| formula | symmetry | case | method | remark | result |
|---|---|---|---|---|---|
| GaAlBSb3 | Imm2 | - | LAK | - | calculated band gap 0.39 eV |
| MgTe | R-3m | +0.5% (0001) biaxial strain | r²SCAN+D3(BJ) | - | energy relative to the unstrained cell 0.427 meV/atom; mean in-plane stress, positive in tension 0.418 GPa |
| Ca4N2ClI | P-6m2 | uniaxial [11-20] strain of -3%, laterally clamped | r²SCAN | - | energy relative to the unstrained cell 8.042 meV/atom; uniaxial stress, positive in tension -4.258 GPa |
| MnKSe2 | I-4m2 | - | r²SCAN | without LO-TO splitting | top optical phonon 256 cm⁻¹ |
| CoAuTe2 | P63/mmc | - | HSE | doubtful | density of states within about 0.2 eV of the Fermi level 0.119 states/eV per atom |
| PdMn | Cmmm | - | PET-OMat-S (machine-learned potential) | not the ground state; without LO-TO splitting | top optical phonon 217 cm⁻¹ |
| NiPdGe | P4/nmm | (110) in-plane biaxial strain of +1.5%, no out-of-plane cell relaxation | r²SCAN | - | lowest optical phonon at the zone centre (negative if imaginary) 91.21 cm⁻¹ |
| Hg2MgS3 | Cm | - | r²SCAN | - | volume 24.8 Å³ per atom |
| Sr2OPo | P4/nmm | - | GGA-PBEsol | doubtful: two programs disagree under PBEsol | birefringence (extraordinary less ordinary index) -0.150 |
| Pt2ZrHfS8 | C2/m | - | vdW-DF | doubtful: it includes the strain energy of another functional's geometry | energy of mixing from HfPtS4 and ZrPtS4 in the P-3m1 structure 0.088 meV/atom |
| Tl2SnPbS3 | Cm | - | HSE | - | calculated smallest direct gap 1.266 eV |
| ordered Mg0.2Zn0.8S | R3m | - | DFT-LDA | - | volume 19.7 Å³ per atom |
| TiAg3KSe4 | P-43m | - | r²SCAN | - | mean electron mass 0.62 electron masses |
| PbZnSSe | P63mc | - | r²SCAN-L | doubtful: it includes the strain energy of another functional's geometry | energy of formation -0.65 eV per atom |
| KHg2InSe4 | I222 | - | rMGGAC | doubtful: the run may have ended in a false, metastable or unconverged electronic or spin state | calculated band gap 2.19 eV |
| GaCuBe2Se4 | I-42m | - | GGA-PBEsol | - | elastic constant C13 58.22 GPa; elastic constant C33 113.7 GPa; elastic constant C44 52.69 GPa; Poisson's ratio (Hill average) 0.275; longitudinal speed of sound in a polycrystal 5.041 km/s; transverse speed of sound in a polycrystal 2.808 km/s |